At the r²SCAN level, Cs2InBiBr6 (Fm-3m) (-2% biaxial strain in the (001) plane) shows a conduction-band effective mass of 0.12 m₀.
According to r²SCAN+D3(BJ), C₂H₆Cd (No. 14) (at a pressure of 0.5 GPa) (remark: doubtful) has a conduction-band effective mass of 0.82 m₀.
According to rev-vdW-DF2, zinc gallium sulfide (ZnGa₂S₄) (No. 164) has a conduction-band effective mass of 0.21 m₀.
According to HSE, cubic caesium lead bromide (No. 221) has a conduction-band effective mass of 0.22 m₀.
According to r²SCAN+rVV10, C₈H₉NOS (No. 2) (at a pressure of 3 GPa) (remark: doubtful) has a conduction-band effective mass of 2.82 m₀.
According to GGA-PBEsol, In₂Al₃As₃Sb₂ (No. 44) (biaxial ε_∥ = +0.5%, (001) plane) has a conduction-band effective mass of 0.04 m₀.
At the rev-vdW-DF2 level, γ-selenious anhydride (biaxial ε_∥ = -2%, (001) plane) (remark: doubtful) shows a conduction-band effective mass of 1.08 m₀.
According to GGA-PBEsol, lutetium orthotantalate (LuTaO₄) (No. 36) has a conduction-band effective mass of 1.70 m₀.
According to TASK, tetragonal hafnium(IV) oxide has a conduction-band effective mass of 0.86 m₀.
At the rev-vdW-DF2 level, AgSbO2 (Pma2) shows a conduction-band effective mass of 0.34 m₀.
At the r²SCAN level, ZnPb₂S₂Se (No. 5) shows a conduction-band effective mass of 0.35 m₀.
According to HISS, C₈H₈OS₂ (No. 2) (biaxial ε_∥ = +0.5%, (001) plane) has a conduction-band effective mass of 3.88 m₀.